{"compound": "CoNiSi₂", "space_group": "Pmc2₁, No. 26", "system": "+3% equibiaxial strain in (010)", "method": "DFT-PBE", "volume per atom [A^3/atom]": 12.4}
{"compound": "Nb₃MoCN₃", "space_group": "Pmm2, No. 25", "method": "optB88-vdW", "density of electronic states g(E) within roughly 0.2 eV on either side of the Fermi level [states/eV per atom]": 0.457}
{"compound": "FeNiHgPb", "space_group": "P4mm, No. 99", "method": "DFT (LDA)", "magnetization M [μ_B/atom]": 0.68}
{"compound": "YNbO₄", "space_group": "P2₁, No. 4", "method": "DFT-r2SCAN", "remark": "doubtful", "average nearest-neighbor distance [Å]": 2.015, "smallest first-neighbour distance of oxygen [Å]": 1.907}
{"compound": "Al2TeSe", "system": "sheet", "method": "HSE06@PBE", "calculated bandgap [eV]": 2.32}
{"compound": "ordered MgS₀.₅Te₀.₅", "space_group": "P3m1, No. 156", "system": "+2% equibiaxial strain in (0001)", "method": "DFT-PBEsol", "strain perpendicular to the (0001) plane [%]": -2.437}
{"compound": "hexagonal WSi₂", "system": "+2.25% equibiaxial strain in (10-10)", "method": "DFT-r2SCAN", "c-axis length [Å]": 6.760, "density [g/cm^3]": 9.611, "average nearest-neighbor distance [Å]": 2.598, "smallest first-neighbour distance of tungsten [Å]": 2.607, "maximum first-shell bond length around tungsten [Å]": 2.708, "strain perpendicular to the (10-10) plane [%]": -1.000, "lab value": "unstrained WSi2 (CrSi2 type (C40), P6222): density 10.12 g/cm³ (X-ray density); unstrained WSi2 (CrSi2 type, hexagonal, P6222): a = 4.614, c = 6.414 Å (300 K)"}
{"compound": "Sr₂ZrSnO₆", "space_group": "Pmm2, No. 25", "method": "HSE06@PBE", "calculated bandgap [eV]": 4.35}
{"compound": "ordered GeS₀.₂₅Se₀.₂₅Te₀.₅", "system": "two-dimensional structure, +2% in-plane biaxial strain", "method": "DFT (LDA)", "valence band maximum below the vacuum level [eV]": 4.57}
{"compound": "SmLaSb₂Te₂", "space_group": "P4mm, No. 99", "method": "PET-OMat-S (machine-learned potential)", "bulk modulus B0 [GPa]": 54}
{"compound": "β-tin Si", "space_group": "I41/amd", "method": "DFT-PBE", "density of electronic states g(E) within roughly 0.2 eV on either side of the Fermi level [states/eV per atom]": 0.349, "Fermi velocity averaged over the Fermi surface [10⁵ m/s]": 12.80}
{"compound": "WReTe₄", "space_group": "P-6m2, No. 187", "system": "under 1.5 GPa", "method": "rev-vdW-DF2", "volume per atom [A^3/atom]": 24.7}
{"compound": "Ag₃In₅Sn₃Sb", "space_group": "Amm2, No. 38", "method": "PET-OMat-S (machine-learned potential)", "remark": "doubtful: it relaxed to a cell whose proportions differ from the given one's by over 8%", "formation energy per atom [eV atom⁻¹]": 0.02}
{"compound": "NbWS₃Te", "space_group": "P3m1, No. 156", "method": "PBE+D3(BJ)", "density of electronic states g(E) within roughly 0.2 eV on either side of the Fermi level [states/eV per atom]": 0.693}
{"compound": "Na2NBr", "space_group": "P-6m2", "method": "r2SCAN+D4", "calculated bandgap [eV]": 0.00}
{"compound": "LiPSe2", "space_group": "C2/m", "method": "DFT-PBE", "formation energy per atom [eV atom⁻¹]": -0.50}